First-principles data

| Compound | Space group | Case | Theory | Remark | Result | experimental value |
|---|---|---|---|---|---|---|
| arsenopyrite-type FeAsTe | - | - | r²SCAN | - | V/N 18.6 Å³/atom | - |
| Mn3AlSi2 | P4mm | - | r²SCAN | the magnetic order is undecided | maximum on-site magnetic moment 3.59 Bohr magnetons; magnetic polarization J 0.00 T; abs(P(EF)) 0.00 %; E(lowest non-FM order) − E(FM) -1.2 meV per magnetic atom | - |
| O3 Tc1 V1 | R3c | (11-20) facet | r²SCAN | - | γ_surf 1.70 J m⁻² | - |
| Mg1 O6 Sc2 Si1 | Pbcm | without spin polarization | r2SCAN+U | - | formation energy per atom -3.44 eV atom⁻¹ | - |
| tricobalt tetraselenide | Cmmm | - | r²SCAN | - | formation energy per atom -0.19 eV atom⁻¹ | Co0.75Se (alloy): formation enthalpy -54.5 kJ/mol, or -0.323 eV/atom (298.15 K, recalculated from high-temperature measurements) |
| MgTi3C2N2 | R-3m | - | r²SCAN | - | elastic shear modulus 181 GPa; Young's modulus E 433 GPa | - |
| lammerite (Cu3(AsO4)2) | P21/c | - | r2SCAN+U | - | ρ 5.38 g/cm³; energy relative to competing phases 45 meV atom⁻¹ | density 5.18 g/cm³ (lammerite) |
| Ag4 Mn3 S16 V5 | P1 | - | r2SCAN+rVV10 | - | V/N 18.5 Å³/atom | - |
| Hf2TiN4 | C2/m | - | r²SCAN | - | ρ 8.39 g/cm³; cohesive energy 7.03 eV atom⁻¹ | - |
| Cr2 O5 Sn1 | C2/c | - | r2SCAN+U+rVV10 | - | maximum on-site magnetic moment 2.34 Bohr magnetons; magnetic polarization J 0.00 T; E(lowest non-FM order) − E(FM) -33 meV per magnetic atom | - |
| Co2 Nb1 W1 | R3m | - | r²SCAN | - | formation energy per atom -0.01 eV atom⁻¹ | - |
| Th2Zn17-type Y2Fe17N3 | - | - | r²SCAN | - | maximum on-site magnetic moment 3.01 Bohr magnetons; magnetic polarization J 1.88 T; abs(P(EF)) 10 %; E(lowest non-FM order) − E(FM) 158 meV per magnetic atom | Y2Fe17N3 (phase not stated): saturation magnetisation 1.47 T |